{"compound": "ZrMoP", "space_group": "P-62m", "system": "(10-10) surface, 11.9 Å film", "method": "DFT (PBE)", "remark": "doubtful", "density of states within about 0.2 eV of the Fermi energy [states/eV per atom]": 0.560}
{"compound": "ScCd3", "system": "(0001) thin film, about 7 Å thick, with magnesium in place of the outermost cadmium", "method": "DFT (PBEsol)", "workfunction [eV]": 3.9}
{"compound": "Ru3Ag", "space_group": "P4/mmm", "system": "(110) surface plane, 3.8 Å thick layer", "method": "DFT (PBEsol)", "computed energy band gap [eV]": 0.0}
{"compound": "AlGa5As6", "space_group": "Cm", "method": "PET-OMat-S (machine-learned potential)", "Debye temperature ΘD from the average sound velocity [K]": 326.9}
{"compound": "ordered GaP0.25As0.25Sb0.5", "space_group": "Cm", "system": "(010) surface plane, 4.1 Å thick layer", "method": "HSE06@PBE", "ionization potential [eV]": 5.4}
{"compound": "L12 PtNi3", "space_group": "Pm-3m", "system": "(111) surface plane, 6.3 Å thick layer", "method": "DFT (r2SCAN)", "max. atomic spin moment ms [μB]": 1.053}
{"compound": "ordered Sn0.5Ge0.5S0.75Te0.25", "space_group": "Pm", "method": "rev-vdW-DF2", "atomic volume [Å^3/atom]": 25}
{"compound": "CoPd", "space_group": "Pmmn", "system": "(100) surface plane, 7.9 Å thick layer", "method": "DFT (PBEsol)", "workfunction [eV]": 4.6}
{"compound": "HfTiC", "space_group": "Cmmm", "method": "MACE-MPA-0 (machine-learned potential)", "atomic volume [Å^3/atom]": 15}
{"compound": "ilmenite-type MgSnO3", "space_group": "R-3", "system": "(0001) surface, 18.6 Å film", "method": "DFT-LDA", "computed Eg^dir [eV]": 3.118}
{"compound": "Ag2CuIn", "space_group": "P3m1", "system": "(11-20) surface plane, 8.9 Å thick layer", "method": "DFT (PBE)", "remark": "doubtful: it includes the strain energy of another functional's geometry", "E_surf [J/m^2]": 0.5}
{"compound": "TiO", "system": "(11-20) film, about 8 Å thick, with Si for the outermost Ti", "method": "DFT (PBE)", "computed Eg^dir [eV]": 0.381}
{"compound": "Pd3PtTe4", "space_group": "P-3m1", "system": "(10-10) surface plane, 10.8 Å thick layer", "method": "DFT (r2SCAN)", "workfunction [eV]": 4.8}
{"compound": "Ti3Co3GeSi2", "space_group": "P31m", "method": "DFT (r2SCAN)", "density of states within about 0.4 eV of the Fermi energy [states/eV per atom]": 0.655}
{"compound": "ordered LiMgAs0.5P0.5", "space_group": "P-4m2", "method": "MACE-MPA-0 (machine-learned potential)", "atomic volume [Å^3/atom]": 19}
{"compound": "ordered Mg0.75Zn0.25O", "space_group": "Cmmm", "system": "neutral oxygen monovacancy (next to 4 Mg and 2 Zn), periodic cell with 32 atoms", "method": "DFT (PBE)", "computed width of the largest electronic gap close to EF [eV]": 2.269, "computed energy gap between occupied and unoccupied states [eV]": 2.269}